Computed values

Q: What does r2SCAN+U give for Gd2Mo3O12 (C2/c) (remark: the magnetic order is undecided)?
A: The net spin moment is 0.8 μ_B/atom.

Task: estimate the vdW-DF-cx result for GaGeTe (R-3m).
Answer: net spin moment 0.0 μ_B/atom

Q: What does DFT (r2SCAN) give for Li5Pd3 intermetallic (Cmmm)?
A: The net spin moment is 0.0 μ_B/atom.

Task: estimate the r2SCAN+rVV10 result for Ge2Te2S (Fdd2).
Answer: net spin moment 0.0 μ_B/atom

Q: What does r2SCAN+rVV10 give for BaSr4O5 (C2/m)?
A: The net spin moment is 0.0 μ_B/atom.

Q: What does DFT (r2SCAN) give for ZrPd8 (I4/mmm)?
A: The net spin moment is 0.0 μ_B/atom.

Q: What does DFT (r2SCAN) give for Pu2Pd2In intermetallic (P4/mbm)?
A: The net spin moment is 0.0 μ_B/atom.

Task: estimate the DFT (r2SCAN) result for Sc24CrSe23S24 (P1).
Answer: net spin moment 0.0 μ_B/atom

Task: estimate the DFT (r2SCAN) result for skutterudite Sn3Ir2S3.
Answer: net spin moment 0.0 μ_B/atom

Q: What does hybrid DFT (HSE06) give for Sr17Cu18HgP18 (strontium copper mercury phosphide) (P-3m1)?
A: The net spin moment is 0.0 μ_B/atom.

Q: What does optB86b-vdW give for YAl15As16S48 (Cm)?
A: The net spin moment is 0.0 μ_B/atom.

Q: What does DFT (r2SCAN) give for K2CaH4 (potassium calcium hydride) (I4/mmm)?
A: The net spin moment is 0.0 μ_B/atom.

Task: estimate the DFT (r2SCAN) result for YFe2Si2 (yttrium iron silicide) (I4/mmm).
Answer: net spin moment 1.0 μ_B/atom

Q: What does DFT (r2SCAN) give for YSn2 intermetallic (Cmcm)?
A: The net spin moment is 0.0 μ_B/atom.

Q: What does r2SCAN+U give for SrCo2V2O8 (strontium cobalt vanadium oxide) (I4_1cd)?
A: The net spin moment is 0.0 μ_B/atom.

Task: estimate the DFT (r2SCAN) result for HfZr16Si7 (I422).
Answer: net spin moment 0.0 μ_B/atom